First-principles data

6H-SiC (No. 186), initial symmetry P63mc, configuration 2; PBEsol; E − E(P63mc, form 1) -0.32 meV per atom
6H-ZnS (No. 186), initial symmetry P63mc, configuration 2; PBEsol (remark: doubtful: it includes the strain energy of another functional's geometry); E − E(P63mc, form 1) -0.23 meV per atom